Calculated properties

r2SCAN+rVV10 predicts that the reaction Si2H6(g) + H* → SiH3* + SiH4(g) (exchange with a surface group; the molecule's Si atom gives one of its own H atoms to the leaving group, and takes the surface's) at a surface Si atom on hydrogen-terminated Si(001)-2×1 surface, in-plane strain +1.5% (positive = tensile) (2.44 nm² surface cell) has a lower bound on ν_imag at the transition state of 51 1/cm.

r2SCAN+rVV10 predicts that the etch step (*N)3Si(NH2) + HF(g) → (*N)2SiF(NH2) + *NH (HF breaking the Si-N back bond, with a neighbouring group of the surface as the proton's relay) on amorphous Si3N4 with 4.3 NH2 and 4.3 NH per nm² (at the Si that starts bonded to N at 1.72, N at 1.75, N at 1.77 and N at 1.77 Å, whose 1.77 Å bond breaks, 1.16 nm² cell) (remark: one patch of a glass that a learned potential made; one site of one small amorphous model; the saddle covers only a later part of the step; the surface is metastable, as it has a lower form) has a lower bound on the magnitude of the TS imaginary frequency of 1481 1/cm.